Calculated properties

r²SCAN+rVV10 with HSE06 band edges run on Mg2PN3(100) [Cmc2_1] on Bi2MoO6(120) [Pca2_1] finished: valence band offset ΔE_v (positive if lower in Bi2MoO6) = 1.44 eV, conduction band offset ΔE_c (positive if lower in Bi2MoO6) = 3.54 eV
HSE run on gallium phosphide (110) [F-43m] on germanium(110) [Fd-3m] (remark: this method missed its lab check) finished: conduction band offset ΔE_c (positive if lower in Ge) = 0.38 eV [experiment: the interface of Ge with GaP: conduction band offset 0.77 eV (GaP's edge is the higher, (110) face, amorphous Ge on GaP(110), photoemission)]
r²SCAN+rVV10 with HSE06 band edges run on yttrium disilicide (001) [I4_1/amd] on top of BaMg2P2(10-11) [P-3m1] (remark: this method failed a lab check: a barrier's change between two metals on one substrate) finished: electron injection barrier = 0.40 eV, hole injection barrier = 1.35 eV
r²SCAN run on film of La2Ni3 on zinc oxide (0001) finished: interfacial energy = -3.79 J m⁻²
r²SCAN+rVV10 with HSE06 band edges run on Cu2CdGeTe4(001) [I-42m] on silicon diselenide (010) [Ibam] finished: valence band offset ΔE_v (positive if lower in SiSe2) = 2.10 eV, conduction band offset ΔE_c (positive if lower in SiSe2) = -0.03 eV
r²SCAN run on crystalline Mo3HfN4 on amorphous ZrO2 with 4.5 O/nm² between them (remark: a learned potential made the glass) finished: Φ_m of the separated electrode = 6.015 eV
r²SCAN+rVV10 run on ScNi2(100) [Fd-3m]/nickel antimonide (0001) [P6_3/mmc] finished: shortest distance across the interface = 2.32 angstrom, Φ(ScNi2) − Φ(NiSb) = -0.77 eV
r²SCAN+rVV10 run on Pbca HfO2(011) on Fm-3m Al(111) (remark: this method missed its lab check) finished: bulk static ε_zz of the film material (z along the film normal) = 19.6, surface-normal component of the film material's bulk electronic dielectric tensor = 4.79
r²SCAN run on RuB2 on c-BN(110) finished: interfacial energy = 3.88 J m⁻²
r²SCAN+rVV10 with HSE06 band edges run on interface between Pt3Sn(111) and Sr-terminated strontium hafnate (010) finished: electron injection barrier = 2.84 eV
r²SCAN+rVV10 run on Im-3m W(110) on Fm-3m Pt(110) finished: work of separation W_sep = 5.90 J m⁻², shortest distance across the interface = 2.59 angstrom, Φ(W) − Φ(Pt) = -0.54 eV
r²SCAN+rVV10 with HSE06 band edges run on Pm-3m FeRh(110) on Fddd Sc2Te3(001) (remark: this method failed a lab check: a barrier's change between two metals on one substrate) finished: electron injection barrier = 0.17 eV, hole injection barrier = 0.16 eV
r²SCAN run on film of ScNi on silicon(110) finished: interfacial energy = -0.49 J m⁻²
r²SCAN run on Pd3Sn on Ge(001) finished: interfacial energy = 0.29 J m⁻²
r²SCAN+rVV10 run on Ir2Si(010) [Pnma]/tantalum diarsenide (100) [C2/m] finished: work of separation W_sep = 3.28 J m⁻², shortest distance across the interface = 2.35 angstrom, Φ(Ir2Si) − Φ(TaAs2) = 0.21 eV
r²SCAN run on film of Zr2Ni on α-Ga2O3(0001) finished: interfacial energy = -4.66 J m⁻²